Simulation summary

compound; case; method; remark; Ea relative to separately adsorbed reactants [eV]
elementary step *MoO2Br2 + *Si(CH3)3 → *MoO2Br + *SiBr(CH3)3 on the Mo(110) surface; -; optB88-vdW//rev-vdW-DF2; "the same calculation in rev-vdW-DF2 missed its lab check; the saddle is only one stage's, and another may be higher; DFT didn't follow the whole path"; 2.08
the reaction cod* + O* → cyclo[CCH2CH2CHCHCH2CH2CH]* + OH* on Ru(0001); cod: 1,5-cyclooctadiene; RPBE//rev-vdW-DF2; -; 1.28
Rh(CH2CHCH2)3* + H* → Rh(CH2CHCH2)2* + CH3CHCH2* on Rh(111) (12.7 H/nm² precoverage); slab area 1.57 × 10⁻¹⁴ cm² per cell; RPBE//rev-vdW-DF2; "the path may rise further; only an estimate, as no saddle converged"; 0.45